DFT results

r²SCAN+rVV10 run on ScRb₆S₄ (P6₃mc, #186) finished: minimum scandium–sulfur bond distance d_min = 2.45 Å, minimum rubidium–sulfur bond distance d_min = 3.36 Å
r²SCAN+rVV10 run on NiNbCsSe₃ (P2₁/m, #11) finished: minimum nickel–selenium bond distance d_min = 2.35 Å, minimum niobium–selenium bond distance d_min = 2.49 Å, minimum cesium–selenium bond distance d_min = 3.47 Å